Calculated properties

We ran ωB97M-V//ωB97X-D3(BJ) on the gas-phase dissociation Mg(SiH3)2⁻ → Mg(SiH3) + SiH3⁻ (remark: not checked against measurements) and found that its dissociation energy at 0 K is 1.82 eV.

We ran ωB97M-V//ωB97X-D3(BJ) on the gas-phase dissociation BCl2(NHMe)⁺ → BCl2 + NHMe⁺ (rearranged) (remark: not checked against measurements) and found that its dissociation energy at 0 K is 1.93 eV.

We ran ωB97M-V//ωB97X-D3(BJ) on the gas-phase dissociation Al(SiMe3)Cl⁺ (rearranged) → Al(SiMe3)⁺ + Cl (remark: not checked against measurements; unsure, as CCSD(T) disagrees) and found that its dissociation energy at 0 K is 4.81 eV.

When the gas-phase dissociation Nb(NtBu)(OH)⁺ → Nb(OH) + NtBu⁺ (rearranged) is calculated with ωB97M-V//ωB97X-D3(BJ) (remark: not checked against measurements), the dissociation energy at 0 K is 4.95 eV.